Crystal  Symmetry  Theory  Remark  Result
Mg2AlGa3S4Se4  P1  hybrid DFT (HSE06)  doubtful  direction-averaged hole mass m_h (harmonic mean) 1.036 m_0
Pb3ZrTiSnO9  Cm  LAK  -  direction-averaged hole mass m_h (harmonic mean) 0.805 m_0; enthalpy of mixing ΔH_mix from the Cm end members Pb3Ti2SnO9 and Pb3Zr2SnO9 1.478 meV/atom
In3GaAl2P6  Cm  DFT (PBEsol)  -  direction-averaged hole mass m_h (harmonic mean) 0.234 m_0
K4InBr5  I4/m  PBEsol+D3  -  direction-averaged hole mass m_h (harmonic mean) 0.777 m_0
AlNbO4 (aluminum niobate)  C2/c  LAK  -  direction-averaged hole mass m_h (harmonic mean) 1.159 m_0
Mg3HfTi2N6  C2/m  DFT (r2SCAN)  -  direction-averaged hole mass m_h (harmonic mean) 0.439 m_0; Voigt–Reuss–Hill shear modulus 160.8 GPa; aggregate Young's modulus Y (VRH) 385.3 GPa; VRH Poisson's ratio 0.198; speed of sound (longitudinal, polycrystalline) 8.559 km/s; aggregate shear-wave velocity V_S 5.254 km/s
MgSe (magnesium selenide)  Cm  r2SCAN+rVV10  -  direction-averaged hole mass m_h (harmonic mean) 0.609 m_0
Ti3Ni3PtBi4  Cm  DFT (PBEsol)  doubtful: the gap is so narrow that the bands may be inverted  direction-averaged hole mass m_h (harmonic mean) 0.727 m_0
Ca2CuAgTe2F2  P-4m2  DFT (r2SCAN)  doubtful  direction-averaged hole mass m_h (harmonic mean) 0.529 m_0
ZrPt2Se5Te  Cm  r2SCAN+rVV10  -  direction-averaged hole mass m_h (harmonic mean) 0.770 m_0
Rb2Cd2OSe2  C2/m  DFT (r2SCAN)  -  direction-averaged hole mass m_h (harmonic mean) 0.670 m_0
BaTeSe2  C2/c  MGGAC  -  direction-averaged hole mass m_h (harmonic mean) 0.614 m_0
Nb2O5  Pbam  DFT (PBEsol)  doubtful  direction-averaged hole mass m_h (harmonic mean) 4.643 m_0
Na2TeI6  R-3  DFT (LDA)  doubtful  direction-averaged hole mass m_h (harmonic mean) 1.490 m_0
Rb3K2LiBi2  R-3m  DFT (PBEsol)  doubtful: the gap is so narrow that the bands may be inverted  direction-averaged hole mass m_h (harmonic mean) 1.044 m_0
LiZnPO4  I-4  DFT (PBEsol)  -  direction-averaged hole mass m_h (harmonic mean) 2.752 m_0; Voigt–Reuss–Hill shear modulus 28.38 GPa; aggregate Young's modulus Y (VRH) 74.57 GPa; C11 94.71 GPa; C12 41.46 GPa